thallium holmium plutonium sulfide Tl3Ho2PuS6 in C2/m, no. 12 | r²SCAN+rVV10 | me*[100]: 8.5 m_e | me* along b: 21 m_e